Crystal; Space group; Case; Method; Remark; Result
elemental silicon (Si); -; Fe_i–Sn_Si; HSE06 hybrid DFT; -; "pair binding energy (positive = bound) for EF at the VBM 0.08 eV; pair binding energy (positive = bound) for EF at midgap 0.08 eV; pair binding energy (positive = bound) for EF at the CBM -0.05 eV; pair binding energy (positive = bound) for neutral defects -0.05 eV"
TiMg6O8; Fm-3m, cubic; Mg_i; HSE06 hybrid DFT; further charges may be stable; "E(+1/+2) - E_VBM 4.30 eV; E_CBM - E(+1/+2) 1.17 eV"
RhMgSr2O6; I4/m, tetragonal; (101)-oriented surface, outermost layer half a layer of Mg, subsurface O; r2SCAN meta-GGA; -; E_surf 1.31 J m⁻²
Cd3TeS2; Fdd2, orthorhombic; S_i, Δμ at the growth limit of lowest defect ΔHf; r2SCAN+rVV10 with HSE06 band edges; -; energy of defect formation with the Fermi level at the gap centre 1.55 eV
α-aluminum(III) oxide; -; W_i; r2SCAN with HSE06 band edges; -; "number of singly occupied orbitals in the +6 charge state 0.00; number of singly occupied orbitals in the +5 charge state 1; number of singly occupied orbitals in the +2 charge state 2; number of singly occupied orbitals in the +1 charge state 1; number of singly occupied orbitals in the 0 charge state 0.00; number of singly occupied orbitals in the -2 charge state 0.00"
Cs3SbS4·H2O; P2_1/c, monoclinic; (100)-oriented surface, outermost layer S, subsurface Cs; r2SCAN+rVV10; -; E_surf 0.31 J m⁻²
indium(II) telluride (InTe); P6_3/mmc, hexagonal; -; HSE06 hybrid DFT; -; calculated band gap of the monolayer 2.34 eV
Cd2MgSe2S; Cmc2_1, orthorhombic; V_Se, Δμ at the growth limit of lowest defect ΔHf; r2SCAN+rVV10 with HSE06 band edges; -; "defect formation energy ΔHD,q (q = +2, EF = EV) -0.77 eV; defect formation energy ΔHD,q (q = 0, EF = EV) 1.60 eV; defect formation energy ΔHD,q (q = -1, EF = EV) 4.41 eV; defect formation energy ΔHD,q (q = -2, EF = EV) 7.30 eV"